- ScAuGa [P-62m]: DFT (r2SCAN) real relative permittivity (n² − k²) at 633 nm 6.9, ε″(633 nm) 25
- rhombohedral Y6Se3S2 [R-3m, no. 166]: r2SCAN+rVV10 real relative permittivity (n² − k²) at 633 nm -6.6, ε″(633 nm) 5.7
- tetragonal NdCo2As2 [I4/mmm, no. 139]: DFT (r2SCAN) real relative permittivity (n² − k²) at 633 nm 2.0, ε″(633 nm) 15
- orthorhombic YIr3Si2 [Imma, no. 74]: DFT (r2SCAN) real relative permittivity (n² − k²) at 633 nm 8.9, ε″(633 nm) 16
- tetragonal V3W2Ru [P4/mmm, no. 123]: DFT (r2SCAN) real relative permittivity (n² − k²) at 633 nm 2.6, ε″(633 nm) 34
- Y2MgAu3Ga4 [P-4m2]: DFT (r2SCAN) real relative permittivity (n² − k²) at 633 nm -1.1, ε″(633 nm) 16
- Hf6AuSn [Pm-3]: DFT (r2SCAN) real relative permittivity (n² − k²) at 633 nm -14, ε″(633 nm) 25
- rhombohedral Ba4Pt2Cl [R-3m, no. 166]: r2SCAN+rVV10 real relative permittivity (n² − k²) at 633 nm -0.89, ε″(633 nm) 3.5
- Sr2Ag4ZnAl3 [P-4m2]: DFT (r2SCAN) real relative permittivity (n² − k²) at 633 nm -14, ε″(633 nm) 14
- orthorhombic SrMgSi2 [Pnma, no. 62]: DFT (r2SCAN) real relative permittivity (n² − k²) at 633 nm 10, ε″(633 nm) 13
- tetragonal PaTc2Al [P4/mmm, no. 123]: DFT (r2SCAN) real relative permittivity (n² − k²) at 633 nm 7.9, ε″(633 nm) 22
- tetragonal IrPd2In4 [I4/mmm, no. 139]: DFT (r2SCAN) real relative permittivity (n² − k²) at 633 nm 0.00, ε″(633 nm) 9.6
- trigonal Ti8Ga4C3N [P-3m1, no. 164]: DFT (r2SCAN) real relative permittivity (n² − k²) at 633 nm 6.9, ε″(633 nm) 22
- CeZrTaN3 [P21/m]: DFT (r2SCAN) real relative permittivity (n² − k²) at 633 nm 2.0, ε″(633 nm) 14
- ScNb2Al4 [I4/mmm]: DFT (r2SCAN) real relative permittivity (n² − k²) at 633 nm 4.5, ε″(633 nm) 19
- cubic La7Y [Fm-3m, no. 225]: DFT (r2SCAN) real relative permittivity (n² − k²) at 633 nm -14, ε″(633 nm) 22
- orthorhombic Hf2TiAl [Pmma, no. 51]: DFT (r2SCAN) real relative permittivity (n² − k²) at 633 nm -2.7, ε″(633 nm) 23
- cubic ScPdAg2 [F-43m, no. 216]: DFT (r2SCAN) real relative permittivity (n² − k²) at 633 nm -1.0, ε″(633 nm) 2.6
- orthorhombic RhPd2Al4 [Cmmm, no. 65]: DFT (r2SCAN) real relative permittivity (n² − k²) at 633 nm -6.2, ε″(633 nm) 12
- hexagonal CaAuGa [P-6m2, no. 187]: DFT (r2SCAN) real relative permittivity (n² − k²) at 633 nm -13, ε″(633 nm) 17
- orthorhombic SrRh2Si [Pmmn, no. 59]: DFT (r2SCAN) real relative permittivity (n² − k²) at 633 nm -0.76, ε″(633 nm) 16
- C15 SrIr2: DFT (r2SCAN) real relative permittivity (n² − k²) at 633 nm -14, ε″(633 nm) 37
- PTeO5 [Pnma]: DFT (r2SCAN) real relative permittivity (n² − k²) at 633 nm 1.9, ε″(633 nm) 0.23
- orthorhombic Ca3Mg2In [Cmmm, no. 65]: DFT (r2SCAN) real relative permittivity (n² − k²) at 633 nm -5.5, ε″(633 nm) 15
- hexagonal Ta4C2AsP [P-6m2, no. 187]: DFT (r2SCAN) real relative permittivity (n² − k²) at 633 nm 0.91, ε″(633 nm) 21
- hexagonal Dy5Tl3 [P63/mcm, no. 193]: DFT (r2SCAN) real relative permittivity (n² − k²) at 633 nm 1.3, ε″(633 nm) 19
- tetragonal MgPt5P [P4/mmm, no. 123]: DFT (r2SCAN) real relative permittivity (n² − k²) at 633 nm 2.0, ε″(633 nm) 33
- cubic Zr6PtGa [Pm-3, no. 200]: DFT (r2SCAN) real relative permittivity (n² − k²) at 633 nm -19, ε″(633 nm) 34
- tetragonal Ca5Au4Ge [P4/mmm, no. 123]: DFT (r2SCAN) real relative permittivity (n² − k²) at 633 nm -8.4, ε″(633 nm) 4.1
- orthorhombic FeCoNi2 [Cmmm, no. 65]: DFT (r2SCAN) real relative permittivity (n² − k²) at 633 nm -8.9, ε″(633 nm) 27
- trigonal V2W4Mo3 [P-3m1, no. 164]: DFT (r2SCAN) real relative permittivity (n² − k²) at 633 nm -1.2, ε″(633 nm) 26
- cubic CoPt6Cu [Fm-3m, no. 225]: DFT (r2SCAN) real relative permittivity (n² − k²) at 633 nm -19, ε″(633 nm) 23